| formula | space group | theory | result |
|---|---|---|---|
| CaGa2TeO6 | C2/c | r2SCAN meta-GGA | nearest neighbours (Ga–O) 1.83 Å; nearest neighbours (Te–O) 1.95 Å; nearest neighbours (Ca–O) 2.23 Å |
| monoclinic RuAsSe | #14 | r²SCAN shifted to the HSE06 gap | calculated onset above band gap 0.42 eV; onset of direct absorption at 10 per μm 1.79 eV; direct absorption at 589 nm 23 per μm; efficiency of an ideal solar cell 0.5 μm thick by direct absorption 20.6 % |
| BaSrAu2 | Amm2 | r2SCAN meta-GGA | reflectance (450 nm) 31 %; reflectance (550 nm) 34 %; reflectance (633 nm) 54 %; reflectance (650 nm) 57 % |
| trigonal LiCeBe2H8 | #147 | r2SCAN meta-GGA | formation energy -0.36 eV per atom |